bare TiN(100) versus amorphous HfO₂ with 6.7 OH per nm², initial uptake of MoO2Cl2 after the inhibitor acetylacetone (enol) (100 Pa; a layer with a one-molecule gap in each cell wherever it stays), precursor at 10 Pa / transition-state theory on rev-vdW-DF2//r²SCAN+rVV10 (no better than guessing on published processes) (remark: this method missed its lab check on sticking probabilities; first steps on ideal surfaces, not a film's selectivity; one patch of a glass that a learned potential made; this approach missed its lab check on selectivity; uptake on HfO2 is rough; uptake on TiN(100) is rough) / log10 of the uptake rate on TiN(100) over that on HfO₂ at 250 °C: 0.5